| Compound | Space group | Method | Remark | Formation energy [eV/atom] |
|---|---|---|---|---|
| Rb2Cd2SbBi | P4mm | PET-MAD-S 1.6 (machine-learned potential) | - | -0.49 |
| SnAlAgS4 | C2 | GGA-PBEsol | - | -0.54 |
| Zr4TiMg5 | P4/mmm | HSE | doubtful: it includes the strain energy of another functional's geometry | 0.13 |
| CdSnBr6 | R-3 | mBEEF | doubtful: it includes the strain energy of another functional's geometry | -0.82 |
| GaLiGeO4 | I-4 | RPA@r2SCAN | doubtful: it includes the strain energy of another functional's geometry | -2.07 |
| AlZn2Cu5 | I4/mmm | HSE | - | -0.15 |
| Mo3Ru | P2_1/m | vdW-DF-cx | doubtful: it includes the strain energy of another functional's geometry | 0.23 |
| Hf6Si2BC | C2/m | TM | doubtful: it includes the strain energy of another functional's geometry | -0.80 |
| SnZrPb2O6 | Pmm2 | SevenNet-l3i5+D3(BJ) (machine-learned potential) | - | -1.98 |
| ordered Hg0.6Mg0.4Te | R-3m | HSE | doubtful: it includes the strain energy of another functional's geometry | -0.36 |
| Sn2MgSe3 | C2/c | GGA-PBEsol | - | -0.67 |
| TaNb2Mo13 | P4/mmm | HSE | - | -0.09 |
| VRe2S4Se2 | P3m1 | r2SCAN+D3(BJ) | doubtful: it includes the strain energy of another functional's geometry | -0.54 |
| GaNi2Al | Fm-3m | r²SCAN | - | -0.54 |
| BiCu2Sr2Sb | P-4m2 | BEEF-vdW | - | -0.51 |
| NaKFrP | P-3m1 | r2SCAN+D3(BJ)+SOC | doubtful: it relaxed to a cell whose proportions differ from the given one's by over 8% | -0.39 |